Computed values

At the HSE06 hybrid DFT level, orthorhombic HfMo2O [No. 65] shows a volume of 14 Å³ per atom.